r2SCAN molecular dynamics predicts that one impact of a neutral 6.8 eV Xe atom on Pt(111) without adsorbates (polar angle of incidence 45°, impact parameters of 1.31 Å and 1.61 Å with respect to two first-layer Pt atoms, surface temperature 0 K) (remark: not checked against measurements; one trajectory, not a mean) has a kinetic energy of the reflected Xe of 4.15 eV, a share of its energy that the reflected Xe keeps of 61.0 %, an exit angle of the reflected Xe (from the normal) of 57 degrees and a scattering angle of the reflected Xe (from its incident direction) of 79 degrees.